DFT results

Q: What does PBEsol+DMFT give for CuS2F in C2221?
A: The largest screened d-shell local moment in the paramagnetic phase is 0.000 Bohr magnetons, the max. d-shell μ_inst is 0.342 Bohr magnetons and the mass enhancement factor is 1.001.

Q: What does PBEsol+DMFT give for MnInF6 in R-3m?
A: The largest screened d-shell local moment in the paramagnetic phase is 2.935 Bohr magnetons and the max. d-shell μ_inst is 3.056 Bohr magnetons.

Task: estimate the PBEsol+DMFT result for Mo3NbS7Se in Cm.
Answer: largest screened d-shell local moment in the paramagnetic phase 0.130 Bohr magnetons, max. d-shell μ_inst 1.741 Bohr magnetons and mass enhancement factor 1.085

Task: estimate the PBEsol+DMFT result for Co2Mn2Y in I4/mmm (biaxially strained by +0.5% in the (110) plane).
Answer: largest screened d-shell local moment in the paramagnetic phase 3.284 Bohr magnetons and max. d-shell μ_inst 3.506 Bohr magnetons